Q: What does RPBE//rev-vdW-DF2 give for SiHOC(CF3)(CHC(CF3)(O)) on the (211) surface of rhodium (remark: the same calculation in rev-vdW-DF2 missed its lab check; some starts fell apart, so it may be short-lived)?
A: The formation energy (against H2O(g), CH4(g), SiH4(g), HF(g) and H2(g)) is 9.49 eV.

Task: estimate the RPBE//rev-vdW-DF2 result for Sc(CH3CH(CH2)CH3)Br2/Al3Sc(111) (Al/Sc-terminated) (remark: the same calculation in rev-vdW-DF2 missed its lab check).
Answer: formation energy (against Sc(s), HBr(g), CH4(g) and H2(g)) -1.16 eV